## alpha-quartz SiO2 in P3_221, P–vacancy complex (P_Si–V_O), charge 0, spin 1/2, about C1 symmetry, nucleus: O with 1 Si at 1.62 Å and 1 P at 1.64 Å, 4.11 Å from the atom with the most spin
DD-PBE0 on HSE06 geometries results
isotropic hyperfine parameter a for ¹⁷O: -94.1 MHz
¹⁷O axial hyperfine parameter b with A∥ = a + 2b: -15.5 MHz
oxygen-17 quadrupole coupling constant (QCC): -6.79 MHz
spin-up minus spin-down electron count in the atom's Voronoi cell: 0.093 electrons

## monoclinic HfO2 in P21/c, interstitial N next to interstitial N, charge +1, spin 1/2, about C1 symmetry, nucleus: O with 3 Hf at 2.04 to 2.12 Å, 2.53 Å from the atom with the most spin
DD-PBE0 on HSE06 geometries results
remark: this charge is never the stable one
isotropic hyperfine parameter a for ¹⁷O: -9.98 MHz
¹⁷O axial hyperfine parameter b with A∥ = a + 2b: -4.31 MHz
spin-up minus spin-down electron count in the atom's Voronoi cell: 0.025 electrons

## corundum (Al2O3), interstitial N, charge 0, spin 1/2, about C1 symmetry, nucleus: O with 4 Al at 1.81 to 2.04 Å, 3.3 Å from the atom with the most spin
r2SCAN on HSE06 geometries results
remark: in a test radical the isotropic part was over 25% off the all-electron value
isotropic hyperfine parameter a for ¹⁷O: -14.8 MHz
¹⁷O axial hyperfine parameter b with A∥ = a + 2b: -5.85 MHz